Computed values

formula, system, theory, remark, result
"freestanding HfO₂ membrane with (-111) faces and 5 cation layers, derived from the monoclinic P21/c polymorph", with 1 × (O replaced by 2 Cl) on each face per 44 Å² cell, r2SCAN+rVV10, not checked against measurements, average surface M–Cl_2c bond length 2.64 angstrom; mean net Bader charge of surface Cl coordinated to 2 metal atoms -0.68 e; average surface M–O_3c bond length 2.11 angstrom; mean net Bader charge of surface O coordinated to 3 metal atoms -1.30 e; average surface M–O_4c bond length 2.17 angstrom; mean net Bader charge of surface O coordinated to 4 metal atoms -1.33 e
isolated slab with 6 metal-atom layers built from bulk ferroelectric Pca21 Hf₀.₅Zr₀.₅O₂ in the (100) orientation, "polar axis c, Hf and Zr in alternate planes, with 1 HCl taken up on each face per 26 Å² cell", r2SCAN+rVV10, not checked against measurements, mean cation–Cl bond length for 2-coordinate Cl on the positively polarized surface 2.60 angstrom; average Bader charge of 2-fold coordinated Cl on the positive polar surface -0.65 e; mean cation–O bond length for 2-coordinate O on the positively polarized surface 1.98 angstrom; average Bader charge of 2-fold coordinated O on the positive polar surface -1.23 e; mean cation–O bond length for 3-coordinate O on the positively polarized surface 2.12 angstrom; average Bader charge of 3-fold coordinated O on the positive polar surface -1.33 e